crystal & system & method & remark & result \\
\hline
AlN(0001), with NH2 on three in four of the top Al atoms and NH3 on the rest, carrying the product of Mo(C6H6)2 → Mo(C6H6)* + C6H6 & reaction Mo(C6H6)* + H2 → Mo(H2)* + C6H6 (with the co-reactant's H-H bond parted), 1.00 nm² cell & optB88-vdW//r2SCAN+rVV10 & not checked against measurements; its electronic state is in doubt; the polar slab has an unscreened field; the precursor's own reaction is doubtful & overall reaction energy, separated reactants to separated products 1.97 eV \\
OH-terminated monoclinic HfO$_2$($\bar{1}$11) (2.3 terminal and 2.3 bridging OH nm⁻²) & reaction Ru(dmbd)(CO)3 → RuC9H10O3* (in which the surface's O-H bond parts; Ru(dmbd)(CO)3 = tricarbonyl(2,3-dimethylbutadiene)ruthenium), 1.31 nm² cell & r2SCAN+rVV10 & not checked against measurements & E(adsorbed products) − E(separated reactants) -1.12 eV \\
clean Ru(0001) & reaction Ru(acac)3 → Ru(acac)2* + acac* (Ru(acac)3 = tris(acetylacetonato)ruthenium), 1.57 nm² cell & RPBE//r2SCAN+rVV10 & not checked against measurements & E(adsorbed products) − E(separated reactants) 0.52 eV \\
amorphous SiO$_2$ with 4.1 OH per nm², carrying the product of O-H* + WCl$_5$ → O-WCl$_4$* + HCl & reaction WCl4* + H2 → WHCl3* + HCl, 1.45 nm² cell & rev-vdW-DF2//r2SCAN+rVV10 & not checked against measurements; one patch of a glass that a learned potential made; the precursor's own reaction is doubtful; the slab has a lower form & E(adsorbed products) − E(separated reactants) 0.79 eV; overall reaction energy, separated reactants to separated products 1.25 eV; by-product desorption energy 0.47 eV \\
clean Mo(110) & reaction AlCl3 → AlCl* + Cl* + Cl* at a full inhibitor layer of (dimethylamino)trimethylsilane (bound by SiMe3(NMe2) → SiC5H14N* + ½ H2; 2.0 per nm²), 1.54 nm² cell & r2SCAN+rVV10 & not checked against measurements; the inhibitors move aside, over an unknown barrier & E(adsorbed products) − E(separated reactants) -2.84 eV \\
NH$_2$/H-terminated Si(100)-(2×1) (one of each per dimer, all NH$_2$ on the same side of the dimer row) & reaction Mo(CO)6 → Mo(CO)5* + CO, 1.18 nm² cell & rev-vdW-DF2//r2SCAN+rVV10 & not checked against measurements & E(adsorbed products) − E(separated reactants) 0.21 eV; overall reaction energy, separated reactants to separated products 0.34 eV; by-product desorption energy 0.13 eV \\
amorphous Al2O3 with 7.2 OH per nm² & reaction [C8H17O3P]H* + MoO2Cl2 → [C8H17O3P]MoO2Cl* + HCl at a full inhibitor layer of octylphosphonic acid (bound by OctPO3H2 → OctPO3H2*; 4.5 per nm²), less one molecule per cell,, 1.11 nm² cell & HSE06-D3(BJ)//r2SCAN+rVV10 & not checked against measurements; a chelated product may be lower; one patch of a glass that a learned potential made; the reference layer relaxed to a lower form; the slab has a lower form & overall reaction energy, separated reactants to separated products 0.17 eV \\
clean Cu(111) & reaction HfCl4 → HfCl4* (between the inhibitors) at a full inhibitor layer of phenylphosphonic acid (bound by PhPO3H2 → PC6H6O3* + ½ H2; 4.7 per nm²), less one molecule per cell,, 1.48 nm² cell & optB88-vdW//r2SCAN+rVV10 & not checked against measurements; the inhibitors move aside, over an unknown barrier & E(adsorbed products) − E(separated reactants) -2.03 eV \\